transition-state theory on PBEsol run on a single W adatom on Ta(110) with Mn in a quarter of its top layer (remark: not checked against measurements; a lower site may have been missed; the clean slab's structure differs between functionals; the added element's arrangement is assumed; the prefactor is assumed, and may be tenfold off) finished: rate per path of the adatom exchange mechanism with a surface-layer atom at 25 °C = 4.8e+06 s⁻¹, rate per path of the adatom exchange mechanism with a surface-layer atom at 100 °C = 7.1e+07 s⁻¹, rate per path of the adatom exchange mechanism with a surface-layer atom at 250 °C = 1.5e+09 s⁻¹, rate per path of the adatom exchange mechanism with a surface-layer atom at 400 °C = 8.2e+09 s⁻¹